Simulation summary

Cu3NaS4Ti (P-43m) by PET-OMat-S (machine-learned potential) -> polycrystalline shear modulus in the Voigt-Reuss-Hill approximation 18.22 GPa, E_Hill 49.19 GPa, second-order elastic constant C11 90.57 GPa, second-order elastic constant C12 36.48 GPa, second-order elastic constant C44 13.92 GPa, VRH Poisson's ratio 0.350
B31 nickel monosilicide, +0.75% [010] uniaxial strain by DFT (r2SCAN) -> electron-phonon coupling constant λ 0.212, electron MFP at room temperature 15.38 nm
CaMg2As2 (P-3m1) by DFT-PBEsol -> ΔEf -0.94 eV/atom
AlB2Ga2N5 (Cm) by MACE-MPA-0 (machine-learned potential) (remark: without LO-TO splitting) -> highest phonon wavenumber at q = 0 (without LO–TO splitting) 963 cm⁻¹
CdZn7S4Se4 (P3m1) by PET-OMat-S (machine-learned potential) -> cell volume per atom 22.6 Å³/atom
Al2AsBi (I-42d) by DFT (LDA) (remark: doubtful: it includes the strain energy of another functional's geometry) -> ΔEf -0.18 eV/atom
vanadium phosphide (P63/mmc), starting prototype: wurtzite by DFT-PBEsol -> basal-plane ρλ 24.53 10⁻¹⁶ Ω m², c-axis resistivity–mean free path product 9.752 10⁻¹⁶ Ω m², E − E(NiAs-type) 455.9 meV/atom
BaGa4O9Sr2 (R32) by vdW-DF-cx -> theoretical band gap 2.21 eV